DFT results

According to GGA-PBEsol, cubic BaS<sub>3</sub>Ti [Pm-3m, cubic] has a formation energy from the elements of -1.69 eV atom⁻¹.
At the PBE+D3(BJ) level, trigonal HfSe<sub>10</sub>Ti<sub>4</sub> [P-3m1, trigonal] (at 3 GPa) shows a calculated bandgap energy of 0.00 eV.